DFT results

K2AgNiBr6 (space group R-3) by mBEEF → average DOS within approximately ±0.2 eV of the Fermi level 0.137 states/eV per atom, spin polarization near the Fermi level 99.96 %, largest on-site spin moment 1.164 μ_B
V8Sn(1 0 1) (space group I4/mmm), 8.6 Å thick film by hybrid DFT (HSE06) (remark: doubtful: it includes the strain energy of another functional's geometry) → surface energy 2.31 J/m^2
W3Ta2NbPt6 (space group C2/m) by PET-OMat-S (machine-learned potential) → heat of formation -0.43 eV/atom
Pt2Cu(0 0 1) (space group Cmcm), 9.7 Å thick film by rev-vdW-DF2 → average DOS within approximately ±0.2 eV of the Fermi level 1.105 states/eV per atom